Calculated properties

Formula & Space group & System & Functional & Remark & Equilibrium E$_{a}$ for V-vacancy-assisted diffusion from the ground-state site, V-rich [eV] & Equilibrium activation energy for diffusion by the V vacancy mechanism, relative to its most stable site (N-rich limit) [eV] \\
\hline
hexagonal vanadium(III) nitride & P$\bar{6}$m2 & Pt solute, rich limits from the elemental reference phases or the onset of spontaneous vacancy formation, neglecting secondary compound phases & r2SCAN & this method missed its lab check; this route is in doubt & 6.54 & 3.83 \\